Computed values

substitutional B on the Ge site at the GeO2/Ge(111) interface (1.79×10¹⁴ cm⁻²) was studied in HSE (remark: energies inside the insulator are largely the cost of charging the slab; an idealized interface; this method failed its lab check), where its energy relative to the main interface site (in place of Ge, in the interior of Ge) equals 1.81 eV and its energy relative to the main interface site (in place of Ge, in the interface) equals 0.00 eV.
Within r²SCAN with HSE06 band edges, the Ti5Si3/β-Ga2O3(001) interface (remark: this method failed its lab check) is found to have an electron barrier of 0.00 eV and a hole barrier of 4.18 eV.
P-4m2 InGaSb2(001) [zincblende (100)] contacted by Fm-3m YSb(100) was studied in r²SCAN+rVV10 with HSE06 band edges (remark: this method failed a lab check: a barrier's change between two metals on one substrate), where its electron barrier equals 0.32 eV and its hole barrier equals -0.20 eV.
Within dielectric-dependent PBE0, amorphous Sc0.6Nb0.4O1.9/GaN (remark: a learned potential made the glass) is found to have a calculated insulator gap of 5.689 eV.
P63/mmc BaAgP(10-10) on F-43m CdTe(100) was studied in r²SCAN+rVV10 with HSE06 band edges, where its valence offset (film less substrate) equals 1.15 eV and its conduction offset (film less substrate) equals 0.60 eV.
the Sc/AlP(110) interface was studied in r²SCAN with HSE06 band edges (remark: this method failed a lab check: a barrier's change between two contacts on one III–V crystal; this method failed a lab check: a barrier's change between two nitrides or other such compounds on Si or Ge), where its electron barrier equals 0.28 eV and its hole barrier equals 1.98 eV.
a film of I4/mmm SrO2(001) on F-43m GaAs(100) was studied in r²SCAN+rVV10, where its work of separation equals 0.90 J/m², its shortest distance across equals 1.82 Å and its interface dipole equals -1.34 eV.
the LaSn3/3C-SiC(001) interface was studied in r²SCAN with HSE06 band edges (remark: this method failed its lab check), where its electron barrier equals 0.15 eV and its hole barrier equals 2.07 eV.
Within r²SCAN+rVV10, a film of I4/mmm In(101) on I4/mmm Dy2O2Te(101) is found to have a shortest distance across of 2.39 Å and an interface dipole of 1.63 eV.
Within r²SCAN+rVV10, P-3m1 Ta2C(01-11) on I-42d CuInSe2(103) (remark: this method failed a lab check: work of separation) is found to have a work of separation of 2.22 J/m².
a film of P6/mmm MgB2(10-11) on P42/mnm MgF2(100) was studied in r²SCAN+rVV10, where its shortest distance across equals 1.81 Å and its interface dipole equals -0.64 eV.
a film of R32 Ni3S2(10-11) on Pnma Nb2C(011) was studied in r²SCAN+rVV10, where its work of separation equals 3.29 J/m², its shortest distance across equals 1.92 Å and its contact potential equals 0.83 eV.
the MgEr/O-terminated diamond(001) interface was studied in r²SCAN with HSE06 band edges (remark: this method failed its lab check; 4f levels left out), where its electron barrier equals 3.89 eV and its hole barrier equals 1.41 eV.
a Cc Cu2SiSe3(010)/P-3m1 HfSe2(0001) heterostructure was studied in r²SCAN+rVV10 with HSE06 band edges, where its valence offset (film less substrate) equals 0.19 eV and its conduction offset (film less substrate) equals 0.60 eV.
Within r²SCAN with hybrid band edges, amorphous Al0.8B0.2O1.5/4H-SiC (remark: a learned potential made the glass) is found to have a hole barrier of 3.17 eV.
Within r²SCAN+rVV10 with HSE06 band edges, the Ag(111)/ZnAl2O4(001) (spinel structure) interface is found to have an electron barrier of 2.48 eV.